## clean ruthenium (0001) surface, reaction HfCp(NMe2)3 → C11H22HfN3* + H* (by C-H scission; HfCp(NMe2)3 = (cyclopentadienyl)tris(dimethylamido)hafnium) at a full inhibitor layer of butanoic acid (bound by nPrCOOH → C4H7O2* + ½ H2; 6.3 per nm²), less one molecule per cell,, lateral cell area: 1.57 nm²
r²SCAN+rVV10 results
remark: not checked against measurements; from a constrained structure, not a true saddle
E_TS relative to the separated reactants: 4.37 eV
transition-state energy relative to the adsorbed state: 5.04 eV
ΔE‡ shift of the TS level by the inhibitor (inhibited − uninhibited, best site on each): 7.43 eV

## OH-terminated amorphous SiO2 (4.1 OH nm⁻²), reaction [CHO2]* + Hf(NMe2)4 → NMe2* + [CHO2]Hf(NMe2)3 (Hf(NMe2)4 = tetrakis(dimethylamido)hafnium) at a full inhibitor layer of HCOOH (bound by HCOOH + OH* → CHO2* + H2O; 4.1 per nm²), lateral cell area: 1.45 nm²
r²SCAN+rVV10 results
remark: not checked against measurements; an unconfirmed saddle; one patch of a glass that a learned potential made; the slab has a lower form
E_TS relative to the separated reactants: 0.14 eV
transition-state energy relative to the adsorbed state: 1.06 eV

## clean tungsten (110) surface, reaction HfCl4 → HfCl3* + Cl* at a full inhibitor layer of pyridine (bound by pyridine → C5H4N* + ½ H2; 4.7 per nm²), less one molecule per cell,, lateral cell area: 1.48 nm²
rev-vdW-DF2//r²SCAN+rVV10 results
remark: not checked against measurements; a higher saddle may lie on the way; the inhibitors move aside, over an unknown barrier
E_TS relative to the separated reactants: -0.73 eV
transition-state energy relative to the adsorbed state: 1.65 eV
ΔE‡ shift of the TS level by the inhibitor (inhibited − uninhibited, best site on each): 1.89 eV

## OH-terminated amorphous Al2O3 (7.2 OH nm⁻²), reaction [C6H5N]H* + AlMe3 → [C6H5N]AlMe2* + CH4 (AlMe3 = trimethylaluminium) at a full inhibitor layer of aniline (bound by aniline + OH* → C6H6N* + H2O; 4.5 per nm²), less one molecule per cell,, lateral cell area: 1.11 nm²
r²SCAN+rVV10 results
remark: not checked against measurements; one patch of a glass that a learned potential made; the slab has a lower form
E_TS relative to the separated reactants: -0.03 eV
transition-state energy relative to the adsorbed state: 0.98 eV
reaction energy from the separated reactants to the adsorbed products: -1.24 eV
reaction energy to the fully separated products, referenced to the separated reactants: -1.25 eV